## Sr5OS4 (space group I4)
r2SCAN+rVV10 results
energy spacing of the two uppermost valence bands: 0.00 eV